- Hf4GaN2 (P63/mmc), (10-11) surface: r²SCAN surface energy 2.01 J/m2
- Ca3YZn4 (P4/mmm), (103) surface: r²SCAN (remark: perhaps lowered by a distortion) surface energy 0.91 J/m2
- Ni3Te2 (P21/m), (100) surface: r2SCAN+rVV10 surface energy 0.47 J/m2
- Ti5Os (C2/m), (310) surface: r²SCAN surface energy 2.34 J/m2
- FeAl2Se4 (P-3m1), (0001) surface: r2SCAN+rVV10 surface energy 0.12 J/m2
- pseudowollastonite (CaSiO3) (C2/c), (021) surface: r2SCAN+rVV10 (remark: may be polar) surface energy 1.19 J/m2
- Ti3O3N2 (Cmcm), (110) surface: r2SCAN+rVV10 surface energy 1.13 J/m2
- Sr3La4O9 (Cc), (11-1) surface: r²SCAN surface energy 0.95 J/m2